DFT results

Within PBEsol, Mg4MnPd5 in P4/mmm (remark: not the ground state) is found to have a magnetic moment of 0.43 μB/atom.
Within r²SCAN, Nb6CoPt in Pm-3 is found to have a magnetic moment of 0.12 μB/atom.
Within r2SCAN+SOC, HfFeBC in P4/nmm (remark: not the ground state) is found to have a magnetic moment of 0.33 μB/atom.
V2Bi5O12 in C2/m (FM) was studied in r²SCAN, where its magnetic moment equals 0.05 μB/atom.
FeNi5 in P-62m was studied in LDA, where its magnetic moment equals 0.94 μB/atom.
Within PBEsol, TaCo2 in Fd-3m (on the lattice of PuCo2) is found to have a magnetic moment of 0.30 μB/atom.
TiCr2S6 in C2/m ([010] axis strained uniaxially by +1.5%) was studied in optB86b-vdW, where its magnetic moment equals 0.48 μB/atom.
Within PBEsol+SOC, Ti2IrRhCo2Al2 in P-4m2 is found to have a magnetic moment of 0.24 μB/atom.
Within vdW-DF2, PuPt2Si2 in P4/nmm (+1.5% biaxial strain in the (001) plane) (remark: not the ground state) is found to have a magnetic moment of 1.06 μB/atom.
Li4TiV3O8 in P-1 was studied in PBE+U, where its magnetic moment equals 0.19 μB/atom.
C14H24N2NiO15P4 in C2/c (P = 1.5 GPa) was studied in r2SCAN+rVV10, where its magnetic moment equals 0.03 μB/atom.
BaFe4O7 in P6_3/m was studied in HSE12 (remark: not the ground state), where its magnetic moment equals 1.67 μB/atom.
V2Cu3Ni3 in Pmmm ([010] axis strained uniaxially by +2.4%) was studied in PBEsol, where its magnetic moment equals 0.63 μB/atom.
Within HSE06, CoPd4Ni2Ag in P4mm is found to have a magnetic moment of 0.72 μB/atom.
Ca2NiO3Br in P4/nmm was studied in HISS, where its magnetic moment equals 0.14 μB/atom.
Within MN15, C14H16Cu2N8S4 in P-1 (P = 1.5 GPa) is found to have a magnetic moment of 0.05 μB/atom.
V2FeGaN in P4/mmm was studied in LDA, where its magnetic moment equals 0.31 μB/atom.
Within r²SCAN, BaFeGeO6 in P312 (cell parameters taken from BaRuGeO6) is found to have a magnetic moment of 0.22 μB/atom.
ordered Fe5Sn0.5Si0.5 in C2/m was studied in PBEsol+SOC, where its magnetic moment equals 1.82 μB/atom.
Fe5Co2Ni5 in C2/m was studied in r²SCAN, where its magnetic moment equals 1.79 μB/atom.
Within r²SCAN, SrMnSb2 in P4/nmm (biaxial ε∥ = +1.5%, (001) plane) is found to have a magnetic moment of 0.00 μB/atom.
Within v2-sregTM, WMo2Co2 in I4mm is found to have a magnetic moment of 0.39 μB/atom.
Within PBEsol, Fe8GaN4 in I4/m is found to have a magnetic moment of 0.44 μB/atom.
Within PBEsol, FeCo2Pt4Ni in P2/m (biaxial ε∥ = +0.5%, (100) plane) is found to have a magnetic moment of 1.08 μB/atom.